DFT results

* Sr2Se3 [I41md]: SOGGA cell volume per atom 26.7 Å3/atom
* monoclinic ZrFePt₂ [C2/m]: PET-OMat-S (machine-learned potential) cell volume per atom 15.6 Å3/atom
* monoclinic Au₄H₄SeS₃ [Cm], (100) biaxial strain, ε = -1.6%: rVV10 cell volume per atom 19.2 Å3/atom
* monoclinic InAlSTe [Pm]: PBEsol cell volume per atom 25.5 Å3/atom